neutral Hf atom interacting with a neutral Re atom in vacuum, lowest potential curve found, separated-atom asymptote set to zero; scalar-relativistic Hartree-Fock (remark: not checked against measurements; lacks spin-orbit coupling, which matters here); interaction potential at an internuclear distance of 1.8 Å 6.189 eV; interaction potential at an internuclear distance of 2 Å 2.849 eV
bilayer MoSi2N4 in the parallel AbBcBbA BcCaCcB configuration, stacking listed bottom to top, anions in uppercase; optB86b-vdW (remark: not checked against measurements); absolute VBM position (referenced to the vacuum above) -5.392 eV; conduction-band minimum (CBM) measured from the upper-surface vacuum level -3.790 eV
bare bixbyite-type In2O3(111), ligand transfer O* + SF4 → O-SF3* + F*, which hands F to a top In atom (originally bonded to 5 O), 1.78 nm² slab cell; r²SCAN+rVV10; QTAIM charge of the reacting In atom in the transition state 1.99 e; QTAIM charge of the reacting O atom in the transition state -1.19 e; QTAIM charge of the reacting S atom in the transition state 2.28 e; QTAIM charge of the reacting F atom in the transition state -0.65 e
BePd2 (space group I4/mmm, no. 139), (110)-oriented single crystal, current direction [1-10], completely diffuse boundary scattering at the surfaces; r²SCAN + a Boltzmann size-effect model (remark: not checked against measurements; its bulk resistivity comes from a calculation that missed its lab check); electrical resistivity as a 5 nm thin film at 295 K 11.1 μΩ-cm; electrical resistivity as a 10 nm thin film at 295 K 7.70 μΩ-cm; electrical resistivity as a 20 nm thin film at 295 K 5.61 μΩ-cm
gaseous TeO3, name: tellurium trioxide; ωB97X-D3(BJ); vibrational zero-point energy 0.215 eV
low-density a-InGaZnO4 (ρ = 5.53 g/cm³), O atom (bonded to 3 In and 1 Zn; 3.28 Å from the defect) at an O vacancy (charge +2; the missing O was bonded to 2 Ga and 3 Zn; nearest metals Zn at 2.1 Å, Ga at 2.2 Å, Zn at 2.4 Å, Zn at 2.4 Å and Ga at 2.8 Å); r2SCAN (remark: such values missed their lab check; a learned potential made the glass; includes a lasting rearrangement of the glass); electric quadrupole coupling constant C_Q of the O-17 nucleus 1.57 MHz; quadrupole asymmetry parameter η 0.53
Al7InN8 (space group Cm, no. 8), interstitial P, atomically ordered alloy; r2SCAN; shortest P–N separation, defect charge +3 1.64 Å; shortest P–N separation, defect charge +1 1.59 Å; shortest P–N separation, defect charge 0 1.64 Å; shortest P–N separation, defect charge -1 1.71 Å
gas-phase reaction Zr(OMe)3(OiPr) → Zr(OH)(OMe)3 + propene; ωB97M(2)//PBE0-D3(BJ) (remark: not checked against measurements); ΔH‡ (298 K), one step 266.8 kJ mol⁻¹